When wurtzite AlN with Ga on 4.17% of the cation sites and La on 4.17% of the cation sites (stress-free, one quasi-random Al44Ga2La2N48 cell, single domain) is calculated with DFT-HSE06 (remark: the same calculation in r2SCAN+rVV10 missed its lab check), the piezoelectric coefficient d33 is 5.6 pm/V, the piezoelectric coefficient d31 is -2.4 pm/V, the piezoelectric coefficient d15 is -3.9 pm/V and the clamped-film piezoelectric coefficient d33,f along c is 4.16 pm/V.
When bis(cyclopentadienyl)dimethylhafnium adsorbed on a full inhibitor layer of (dimethylamino)trimethylsilane (bound by SiMe3(NMe2) + H* → SiC3H9* + C2H7N; 2.5 per nm²) on amorphous HfO2 with 6.7 OH per 100 Å² of surface (1.19 nm² cell) is calculated with rev-vdW-DF2//r2SCAN+rVV10 (remark: not checked against measurements; one patch of a glass that a learned potential made), the E_ads of the molecule (negative = bound) is -0.65 eV.
When the H(i)–Li(Zn) pair in wurtzite zinc(II) oxide (P6_3mc, hexagonal) (charge 0, C3v symmetry, local vibrational mode: the 5th highest of 5, 2-fold degenerate, in a phonon gap) is calculated with DFT-r2SCAN (remark: its lab check passed, but had no case like this), the harmonic frequency shift on replacing the defect's hydrogen with deuterium is -11.7 1/cm, the harmonic isotopic frequency ratio ω_H/ωD (D substituted for the H atom of the defect) is 1.037 and the harmonic isotope shift for ⁷Li → ⁶Li substitution at the defect Li site is 1.8 1/cm.
We ran r2SCAN+rVV10 on the reaction SiH2* → SiH* + H* (decomposition of an adsorbed fragment; the group's H moves to a surface Si atom that is bonded to its site) bridging neighbouring atoms of two dimers in one row (Si and Si) on otherwise clean Si(001)-2×1 with an in-plane strain of −3.0% (2.22 nm² cell) (remark: this method missed its lab check on barriers; a spin crossing wasn't calculated; a state with two lone dangling bonds may have a lower, spin-polarized form) and found that its ΔE‡ is 1.03 eV.
When Ga(Y) in YAl3N4 (Cm, monoclinic) (an ordered alloy) is calculated with DD-RSH-CAM, the dNN(Ga–N) at q = +2 is 1.88 angstrom, the displacement of Ga from the lattice site in charge state +2 is 0.43 angstrom, the dNN(Ga–N) at q = +1 is 1.93 angstrom, the displacement of Ga from the lattice site in charge state +1 is 0.17 angstrom, the dNN(Ga–N) at q = 0 is 1.92 angstrom and the displacement of Ga from the lattice site in charge state 0 is 0.04 angstrom.
When the transition state of the gas-phase protolysis Ti(N(CH3)2)4 + N2H4 → Ti(N(CH3)2)3(NH2NH) + HN(CH3)2 (singlet path) is calculated with ωB97X-D3(BJ), the forming H–N bond length is 1.37 angstrom and the H–N Mayer bond order (forming bond) is 0.37.
We ran HSE06 on r2SCAN+rVV10 geometries on Pca2_1 ZrO2:(La,Ge) with 12.5% La and 6.25% Ge on the cation sublattice and 3.12% charge-compensating V_O on the O sublattice (stress-free, one quasi-random Zr26La4Ge2O62 cell, lowest unconstrained path found for polarization reversal in 32 formula units) (remark: not checked against measurements; the polar phase is strongly distorted; a more distorted form of the stress-free polar phase is lower) and found that its ferroelectric switching barrier is 89.1 meV per formula unit.
We ran harmonic transition-state theory on r2SCAN+rVV10//rev-vdW-DF2 on the conversion of adsorbed CH3 and adsorbed oxygen into adsorbed CH2 and adsorbed OH on Mo(321) (remark: the same calculation in rev-vdW-DF2 missed its lab check on barriers) and found that its 200 °C forward rate constant per site at unit coverages, log10(k/s⁻¹) is -2.1, its 300 °C forward rate constant per site at unit coverages, log10(k/s⁻¹) is 0.5, its 400 °C forward rate constant per site at unit coverages, log10(k/s⁻¹) is 2.3 and its log₁₀(k_−1/s⁻¹), reverse step, per site with θ = 1 for each reacting adsorbate, T = 300 °C is 6.2.
When the model's 14 Si atoms bonded to three Si and one O in the Si0.75Ge0.25 in a stack of nitrided SiO2 on Si0.75Ge0.25(110) strained to Si is calculated with PBEsol on HSE06 geometries (remark: atoms' shifts narrowly missed their lab check; one small model of the interface; the frozen core made Si's shifts 12% too large in test molecules), the average initial-state Si 2p core-level shift relative to the mean binding energy inside the Si0.75Ge0.25 is 0.27 eV, the lowest value of the initial-state Si 2p core-level shift (CLS) with the mean line inside the Si0.75Ge0.25 set to zero is -0.09 eV and the max ΔBE(Si 2p), initial state only, vs. the mean line inside the Si0.75Ge0.25 is 0.46 eV.
We ran harmonic transition-state theory on optB88-vdW//rev-vdW-DF2 on the reaction SiCl2CH3* → CH3* + SiCl2* on Si-terminated C54-TiSi2(111) (remark: the same calculation in rev-vdW-DF2 missed its lab check on barriers) and found that its log₁₀ of the forward rate constant kf (s⁻¹) at 200 °C is 2.9, its log₁₀ of the forward rate constant kf (s⁻¹) at 300 °C is 4.6, its log₁₀ of the forward rate constant kf (s⁻¹) at 400 °C is 5.8 and its log₁₀(k_−1/s⁻¹), reverse step, per site with θ = 1 for each reacting adsorbate, T = 300 °C is 7.9.
When the reaction Cu(CH3N(CH3)CH2CH(CH2)O)(dmap)* → Cu(dmap)* + CH3N(CH3)CH2CH(CH2)O* on Al-terminated θ-CuAl2(001) (dmap: 1-dimethylamino-2-propoxide) is calculated with rev-vdW-DF2 (remark: this method missed its lab check; a bond is so stretched that an adsorbate may be little more than its pieces; the barrier may be too low, as DFT didn't follow the whole path), the transition-state energy relative to the adsorbed reactant is 0.16 eV.
We ran DFT-HSE06 on In(Si) in 3C-carborundum (charge -1) (remark: from a small supercell, whose images affect the defect strongly) and found that its diagonal element of the isotropic on-site force-constant matrix of In is 21.0 eV/Å².
When a +2 charged peroxide defect (self-trapped holes) in amorphous In2O3 (on atoms within a few Å of an O site at the top of the valence band, originally bonded to In at 2.06 Å, In at 2.10 Å, In at 2.12 Å, Fermi level at the conduction band minimum, against the perfect film) is calculated with DFT-HSE06 (remark: a learned potential made the glass; not checked against measurements, and a related check on crystals missed; one site in one model; includes a lasting rearrangement of the glass), the defect formation energy E^f[X^q] for q = +2 is 2.04 eV.
When the reaction O-SiPh(OMe)2* + H2O → O-Si(OH)(OMe)2* + C6H6 (co-reactant's ligand exchange; following O-H* + SiPh(OMe)3 → O-SiPh(OMe)2* + MeOH; the grafted Si is bonded to one O of the surface) on alpha-cristobalite SiO2 (101) surface, single silanol coverage 4.9 /nm² (1.63 nm² cell) is calculated with ωB97M-V//r2SCAN+rVV10 with a CCSD(T) cluster correction (remark: r2SCAN+rVV10 missed its lab check on barriers), the transition-state energy relative to the adsorbed state is 2.42 eV, the ETS − E(separated reactants) is 1.71 eV and the Ea,rev (from adsorbed products) is 2.91 eV.
When sodium- and aluminum-codoped wurtzite ZnO, with 16.7% and 16.7% of cation sites occupied, respectively (stress-free, one quasi-random Zn32Na8Al8O48 cell) is calculated with r2SCAN+rVV10, the average effective coordination number of O is 3.4 and the average bond length of O is 1.919 angstrom.
When Si(nPr)Cl3 adsorbed on Si0.5Ge0.5(100)-(2×1), with one H on each dimer atom (coverage 0.82 per nm², intact) is calculated with RPBE-D3//r2SCAN+rVV10 (remark: not checked against measurements; one random arrangement of the alloy), the adsorption energy, defined as E(adsorbate/surface) − E(surface) − E(free adsorbate) is -0.42 eV.
We ran optB88-vdW//rev-vdW-DF2 on cleavage of hydrogen from surface-bound SiH2N(CH3)2, with SiHN(CH3)2 and H both staying adsorbed, on tetragonal WSi2(112) terminated by silicon (remark: the same calculation in rev-vdW-DF2 missed its lab check) and found that its transition-state energy relative to the adsorbed reactant is 0.59 eV.
We ran optB88-vdW//rev-vdW-DF2 on SiH3* on W(110) (1.14 nm² cell) (remark: at best metastable in rev-vdW-DF2) and found that its average formation energy per adsorbate at a coverage of 5.3 nm⁻², relative to gas-phase SiH4 and H2 is -2.15 eV, its average formation energy per adsorbate at a coverage of 6.1 nm⁻², relative to gas-phase SiH4 and H2 is -1.94 eV and its average formation energy per adsorbate at a coverage of 7.0 nm⁻², relative to gas-phase SiH4 and H2 is -1.55 eV.
We ran CCSD(T)//PBE0-D3(BJ) on the gas-phase reaction Al(CH3CH(CH2)CH3)2Cl → AlH(CH3CH(CH2)CH3)Cl + CH3C(CH2)CH3 (remark: the same calculation in ωB97M-V missed its lab check) and found that its enthalpy change for the reaction at 298 K is 107.1 kJ/mol.
When C (Fd-3m) (under a constant hydrostatic tension of 2 GPa, in tension along [111], other stresses relaxed, stress and strain counted from the hydrostatic state) is calculated with DFT-r2SCAN, the true stress at 1% tensile strain is 11.8 GPa, the true stress at 2.5% tensile strain is 27.9 GPa, the true stress at 5% tensile strain is 50.8 GPa, the true stress at 7.5% tensile strain is 68.2 GPa, the true stress at 10% tensile strain is 80.0 GPa and the true stress at 12.5% tensile strain is 84.5 GPa.
We ran DFT-r2SCAN on the P-4m2 phase of Si3Ge with nitrogen substituted for 2.08% of its silicon atoms (7.5×10²⁰ dopants per cm³) (ordered alloy, periodic array of neutral dopants, site beside 4 Si, at the undoped r2SCAN lattice, site symmetry m, no spin-orbit coupling) (remark: not checked against measurements) and found that its energy of the conduction valley at 0.33 of the way from Γ to Z relative to the band edge (undoped host) is 0.189 eV.
When the reaction O-H* + MoOF4 → O-MoF4(OH)* on amorphous Ta2O5 with 4.7 OH per 100 Å² of surface (1.27 nm² cell) is calculated with rev-vdW-DF2//r2SCAN+rVV10 (remark: not checked against measurements; one patch of a glass that a learned potential made; other bonds change too; the slab has a lower form), the annealed-surface reaction energy, separated reactants to adsorbed products is -1.42 eV.
When the aqueous oxidation of the Si-Si bond of SiHF-Si on an edge of a ten-atom cage cut from silicon and capped with H, as on a (100) face (a cluster model of silicon) by peracetic acid (3 further explicit waters, etchant at 1 mol/L, multistep oxidation) is calculated with ωB97M-V/SMD//B3LYP-D4 (remark: this method missed its lab check; a structure keeps a stray imaginary mode), the electronic energy of the second transition state relative to the separated reactants (Si-O forms, Si-Si breaks, O-O breaks and 2 H transfers) is 8.6 kJ/mol.
When the gas-phase dissociation V(NMe2)2⁻ → V(NMe2)⁻ + NMe2 is calculated with ωB97M-V//ωB97X-D3(BJ) (remark: not checked against measurements; a ground state's spin is unsure), the energy change on dissociation at 0 K is 2.82 eV.